At the GFN1-xTB (tight binding) level, SnSiGe2 in P-4m2 shows a maximum zone-centre phonon frequency ω_max of the modelled cell of 333.5 cm⁻¹ and a mixing enthalpy with respect to F-43m SiGe and F-43m SnGe of -32.04 meV/atom. At the r2SCAN meta-GGA level, BeO in F-43m shows a maximum zone-centre phonon frequency ω_max of the modelled cell of 925.7 cm⁻¹. At the HSE06 hybrid DFT level, SrMgZn2H8 in Cmmm shows a maximum zone-centre phonon frequency ω_max of the modelled cell of 1651 cm⁻¹. According to DFT (PBEsol), MgCd2O3 in Cc has a maximum zone-centre phonon frequency ω_max of the modelled cell of 519.5 cm⁻¹. At the DFT-LDA level, Te2P2Se in C2/m shows a maximum zone-centre phonon frequency ω_max of the modelled cell of 332.7 cm⁻¹. At the r2SCAN meta-GGA level, In4Ge2TeS in I-4 shows a maximum zone-centre phonon frequency ω_max of the modelled cell of 244.1 cm⁻¹ and a mixing enthalpy with respect to I-42d In2GeTe and I-42d In2GeS of 16.79 meV/atom. At the HSE06 hybrid DFT level, Hf4Au4In3Ga in P-43m shows a maximum zone-centre phonon frequency ω_max of the modelled cell of 183.8 cm⁻¹ and a mixing enthalpy with respect to F-43m HfAuIn and F-43m HfAuGa of 8.308 meV/atom. According to r2SCAN+D3(BJ), WSTe in Pm has a maximum zone-centre phonon frequency ω_max of the modelled cell of 399.8 cm⁻¹. At the PET-OMat-S (machine-learned potential) level, MgYZn2In in F222 shows a maximum zone-centre phonon frequency ω_max of the modelled cell of 267.1 cm⁻¹. According to GAM, zinc-blende PbSe has a maximum zone-centre phonon frequency ω_max of the modelled cell of 124.5 cm⁻¹. According to HSE06 hybrid DFT, ZnIn3PSe4 in P1 has a maximum zone-centre phonon frequency ω_max of the modelled cell of 333.2 cm⁻¹. According to r2SCAN meta-GGA, Mg4Te3Se in Pmm2 has a maximum zone-centre phonon frequency ω_max of the modelled cell of 293.2 cm⁻¹. At the AM05 level, NaLi3HfS4 in P-43m shows a maximum zone-centre phonon frequency ω_max of the modelled cell of 427.1 cm⁻¹, a Poisson's ratio (Hill) of 0.313, a vL (polycrystal) of 3.543 km/s, a transverse sound velocity vt of the polycrystalline aggregate of 1.848 km/s and a ΘD (elastic) of 211.7 K. At the PET-OMat-S (machine-learned potential) level, Ga2InNAs2 in Cm shows a maximum zone-centre phonon frequency ω_max of the modelled cell of 526.8 cm⁻¹. According to r2SCAN+D3(BJ), Y3BiS4Se2 in Pm has a maximum zone-centre phonon frequency ω_max of the modelled cell of 296.6 cm⁻¹ and a mixing enthalpy with respect to R-3m Bi2S2Se and R-3m Y2S2Se of 2.354 meV/atom. According to DFT (PBEsol), Y2Se3 in Fddd has a maximum zone-centre phonon frequency ω_max of the modelled cell of 226.3 cm⁻¹. At the HSE06 hybrid DFT level, Li2CdSnSe4 in I-42m shows a maximum zone-centre phonon frequency ω_max of the modelled cell of 341.7 cm⁻¹. According to r2SCAN meta-GGA, InAlGaAs2Sb in Cm has a maximum zone-centre phonon frequency ω_max of the modelled cell of 350.3 cm⁻¹ and a mixing enthalpy with respect to Cm InGa2As2Sb and Cm InAl2As2Sb of 8.695 meV/atom. At the HSE06 hybrid DFT level, Ca2WO5 in C2/m (lattice fixed to that of Sr2WO5) shows a maximum zone-centre phonon frequency ω_max of the modelled cell of 925.3 cm⁻¹. According to HSE06 hybrid DFT, In4BiSb3 in P-43m has a maximum zone-centre phonon frequency ω_max of the modelled cell of 172.1 cm⁻¹ and a mixing enthalpy with respect to F-43m InSb and F-43m InBi of 4.185 meV/atom. At the HSE06 hybrid DFT level, Ba6Se3Te2S in C2/m shows a maximum zone-centre phonon frequency ω_max of the modelled cell of 178.6 cm⁻¹ and a mixing enthalpy with respect to P4/mmm Ba2SeTe and P4/mmm Ba2SeS of 1.316 meV/atom. According to r2SCAN meta-GGA, InGa3Sb4 in I-42m has a maximum zone-centre phonon frequency ω_max of the modelled cell of 218.9 cm⁻¹. According to DFT (PBEsol), MgCdTeS in Pm has a maximum zone-centre phonon frequency ω_max of the modelled cell of 335.9 cm⁻¹ and a mixing enthalpy with respect to Pm MgCdTe2 and Pm MgCdS2 of 11.12 meV/atom. According to rVV10, Te2O2SeS in Pm has a maximum zone-centre phonon frequency ω_max of the modelled cell of 558.6 cm⁻¹.